Computed values

An O atom (bonded to 1 Ga and 3 Zn; 3.16 Å from the defect) at an O vacancy holding one H (charge +1; as H on metal; the missing O was bonded to 1 Ga and 3 Zn; nearest metals Zn at 1.8 Å, Zn at 1.9 Å, Zn at 2.3 Å, Ga at 2.8 Å and Zn at 3.3 Å) in amorphous mixed oxide of indium, gallium and zinc in the atomic proportions 1:3:6 was studied in LAK on r2SCAN geometries (remark: such values missed their lab check; a learned potential made the glass), where its nuclear quadrupole coupling constant C_Q of ¹⁷O equals 3.29 MHz.
Within r2SCAN+rVV10, hexafluoroacetylacetone (enol) adsorbed on hydroxylated monoclinic HfO2(-111), with 2.3 terminal OH and 2.3 bridging OH per nm² (intact molecule, surface coverage 0.76 nm^-2) (remark: at best metastable, as a reacted form is lower in r2SCAN+rVV10; a bond of the surface opens) is found to have a total Bader charge summed over the adsorbate atoms, net of nuclear charge of -0.27 e and an adsorbate-induced shift of the vacuum level of -0.24 eV.